Computed values

DFT (r2SCAN) run on Ra2La(CO3)3F (#11) finished: volume = 14.3 Å³ per atom
r²SCAN+U run on CoMnPtO6 (#163) finished: states at the Fermi level = 0.36 per eV per atom
r²SCAN+U shifted to the HSE06 gap run on Co3B7O13I (R3c) finished: refractive index at long wavelengths = 1.86, electronic permittivity = 3.45, refractive index at 589 nm = 1.89, birefringence at long wavelengths = 0.005, birefringence at 589 nm = 0.005, Abbe number = 37
hybrid DFT (HSE06) run on La2VN3 (Immm) finished: calculated band gap = 0.30 eV
r²SCAN+rVV10 run on C2H3AgN3O4Re (P-1) finished: electron mass (at 5° from a) = 13 m_e, electron mass (at 8° from the normal to the ab plane) = 24 m_e
r²SCAN shifted to the HSE06 gap run on YOs3O9 (#11) finished: refractive index at long wavelengths = 3.43, electronic permittivity = 11.7, refractive index at 589 nm = 4.50, birefringence at long wavelengths = 0.816, birefringence at 589 nm = 2.044, onset of direct absorption at 1 per μm = 1.54 eV
DFT (r2SCAN) run on ScCu6Ga4 (P-6m2) finished: interband ε2 (3 eV) = 13, interband ε2 (5 eV) = 7.0
DFT (r2SCAN) run on SrRh3BAs (#63) finished: nearest neighbours (Rh–B) = 2.02 Å, nearest neighbours (Rh–As) = 2.36 Å, nearest neighbours (Sr–Rh) = 2.97 Å
DFT (r2SCAN) run on K3Cu2RhCl9 (#164) finished: net moment = 0.07 μB per atom
r²SCAN+rVV10 run on Rb3Ag2CeBr9 (#12) finished: net moment = 0.06 μB per atom
r²SCAN+rVV10 shifted to the HSE06 gap run on NaCaTmBr6 (#163) finished: refractive index at long wavelengths = 1.79, electronic permittivity = 3.22, refractive index at 589 nm = 1.83, birefringence at long wavelengths = 0.014, birefringence at 589 nm = 0.015, Abbe number = 33
DFT (r2SCAN) run on Sc2MgPt9 (#123) finished: electrons per atom (filled shells, Sc 3d) = 1.9, band centre from the Fermi level (filled shells, Sc 3d) = -3.10 eV, electrons per atom (filled shells, Pt 5d) = 9.0, band centre from the Fermi level (filled shells, Pt 5d) = -3.36 eV
DFT (r2SCAN) run on NaNpOsO6 (#163) finished: distance to the next valence band of its spin = 0.00 eV
DFT (r2SCAN) run on Li3PaSe4 (#13) finished: elastic constant (C46) = -3.2 GPa
hybrid DFT (HSE06) run on Sr5(BO3)3Br (#20) finished: calculated band gap = 5.63 eV
DFT (r2SCAN) run on Co7NiSi16 (#225) finished: states at the Fermi level per eV per atom of its element (Co 3d) = 0.41, states at the Fermi level per eV per atom of its element (Ni 3d) = 0.16, states at the Fermi level per eV per atom of its element (Si 3p) = 0.20